Sr2SnGeF8 [P4mm] / PET-MAD-S 1.6 (machine-learned potential) (remark: doubtful: it includes the strain energy of another functional's geometry) / heat of formation -3.27 eV atom⁻¹